Calculated properties

r²SCAN predicts that the (100) surface of CsCo2P2 [I4/mmm] (12.7 Å film) (remark: doubtful) has a vacuum work function of 3.61 eV.
PBEsol gives CoNi3Cu2 [P4mm] a single-crystal elastic constant C13 of 173.9 GPa, a single-crystal elastic constant C33 of 269.4 GPa, a single-crystal elastic constant C44 of 129.5 GPa, a maximum site-projected spin moment of 1.665 Bohr magnetons, a Voigt-Reuss-Hill Poisson ratio ν_VRH of 0.311 and a longitudinal sound velocity vl (polycrystalline) of 5.902 km/s.
HSE06 gives a two-dimensional (2D) nanosheet of Hf3ZrTiSe9Cl (middle dopant–dopant configuration) a mean density of states in a window of roughly ±0.4 eV centred on EF of 0.240 states/eV per atom.
HSE06 gives W substituting for Ta in TaNb2AlB8 [P6/mmm] (1 in 4) a substitution energy of 1.96 eV.
PBEsol gives KInSbH (11-20) [#160] (t_film = 13.6 Å) a conduction band minimum below the vacuum level of 2.82 eV.
GW (G₀W₀@r2SCAN) gives Se at the O position in BaCu2O2 [#141] (1/12 substitution) a computed maximum bandgap in the neighbourhood of the Fermi energy of 2.078 eV and a computed energy separation between the highest filled and lowest empty states of 2.078 eV.
PBEsol gives Mn [P63/mmc] a mean density of states in a window of roughly ±0.4 eV centred on EF of 1.305 states/eV per atom.
SevenNet-0 (machine-learned potential) predicts that a neutral F-site vacancy in kononovite (NaMgSO4F) (32-atom simulation cell, with respect to the elemental phases) has a formation energy of 4.84 eV.
HSE06 gives Cd2OS (010) [#8] (t_film = 3.9 Å) an IP of 6.71 eV.
PBEsol predicts that RbKMnF6 (110) [#216] (t_film = 11.8 Å) has a magnetic moment per atom of 0.33 μ_B/atom.
r²SCAN predicts that Sc6Ir5Pt (010) [#65] (t_film = 6.6 Å) has a mean density of states in a window of roughly ±0.2 eV centred on EF of 0.467 states/eV per atom.
EAM (force field) predicts that Ti2Co7 [#69] has a lowest optical-branch frequency at the BZ center (negative for an imaginary mode) of 59.90 cm⁻¹.
PBEsol gives YAgAl (11-20) [#187] (t_film = 11.4 Å) (remark: doubtful: the cells may differ in a second way, such as a distortion that only some of them made, so their differences needn't come from the stated change) a vacuum work function of 3.89 eV.
r2SCAN+D3(BJ) predicts that a neutral Se-site vacancy (site 3 of 3) in SnGeSSe3 [#12] (supercell size: 24 atoms) has a computed energy separation between the highest filled and lowest empty states of 0.000 eV.
PBEsol predicts that Sc4CN [#12] has a mean density of states in a window of roughly ±0.2 eV centred on EF of 0.630 states/eV per atom, a Hill-averaged shear modulus GH of 58.82 GPa, a Young's modulus (Voigt–Reuss–Hill average) of 146.8 GPa, a Voigt-Reuss-Hill Poisson ratio ν_VRH of 0.248, a longitudinal sound velocity vl (polycrystalline) of 7.080 km/s and a transverse sound velocity vt of the polycrystalline aggregate of 4.099 km/s.
PBEsol predicts that Cd2Zn2Se3Te [R3m] has a K0 of 54 GPa.